According to r²SCAN+rVV10, Pa$_3$Rh$_3$Sb$_4$ (I$\bar{4}$3d) has a mass density of 11.28 g/cm^3, an E$_{hull}$ (compound itself excluded from the hull) of -145 meV/atom and a cohesive energy (E$_{coh}$) of 5.86 eV/atom.

At the r²SCAN+rVV10 level, RbCrRe$_2$As$_3$ (P2$_1$/m) shows a mass density of 7.57 g/cm^3 and a cohesive energy (E$_{coh}$) of 4.49 eV/atom.

At the r²SCAN level, LiSc2Pt (Fm-3m) shows a mass density of 6.80 g/cm^3, an E$_{hull}$ (compound itself excluded from the hull) of 5 meV/atom, a cohesive energy (E$_{coh}$) of 4.61 eV/atom and a DOS(E$_F$) of 0.75 per eV per atom.

At the r²SCAN+rVV10 level, Mg$_2$P$_2$Se$_6$ (R$\bar{3}$) shows a mass density of 4.06 g/cm^3, an E$_{hull}$ (compound itself excluded from the hull) of -94 meV/atom and a cohesive energy (E$_{coh}$) of 3.42 eV/atom.

According to r²SCAN, ordered W$_{0.75}$Mo$_{0.25}$B (Pmm2) has a mass density of 13.87 g/cm^3, an E$_{hull}$ (compound itself excluded from the hull) of 10 meV/atom, a cohesive energy (E$_{coh}$) of 7.19 eV/atom and a DOS(E$_F$) of 0.40 per eV per atom.

According to r²SCAN, Cs$_2$BiClF$_4$ (P4/mmm) has a mass density of 5.37 g/cm^3, an E$_{hull}$ (compound itself excluded from the hull) of 28 meV/atom and a cohesive energy (E$_{coh}$) of 3.67 eV/atom.

According to r²SCAN, Li$_2$Mn$_3$CrO$_8$ (C2/m) has a mass density of 4.32 g/cm^3, an E$_{hull}$ (compound itself excluded from the hull) of -1 meV/atom and a cohesive energy (E$_{coh}$) of 5.02 eV/atom.

At the r²SCAN+rVV10 level, AgFeCl6 (P-1) shows a mass density of 3.31 g/cm^3, an E$_{hull}$ (compound itself excluded from the hull) of 51 meV/atom and a cohesive energy (E$_{coh}$) of 2.76 eV/atom.

According to r²SCAN+rVV10, MnNb$_3$S$_6$ (P6$_3$22) has a mass density of 4.82 g/cm^3, an E$_{hull}$ (compound itself excluded from the hull) of -35 meV/atom, a cohesive energy (E$_{coh}$) of 5.56 eV/atom and a DOS(E$_F$) of 0.33 per eV per atom. In experiments on it, the density is 4.78 g/cm³ (X-ray).

At the GGA-PBE level, SiH (P$\bar{3}$m1) shows a mass density of 1.21 g/cm^3, an E$_{hull}$ (compound itself excluded from the hull) of 31 meV/atom and a cohesive energy (E$_{coh}$) of 3.38 eV/atom.

According to r²SCAN, C3PO2 (P1) has a mass density of 2.26 g/cm^3, an E$_{hull}$ (compound itself excluded from the hull) of 68 meV/atom and a cohesive energy (E$_{coh}$) of 6.24 eV/atom.

At the r²SCAN+rVV10 level, thallium lead trichloride (Cmcm) shows a mass density of 5.74 g/cm^3, an E$_{hull}$ (compound itself excluded from the hull) of 32 meV/atom and a cohesive energy (E$_{coh}$) of 3.22 eV/atom.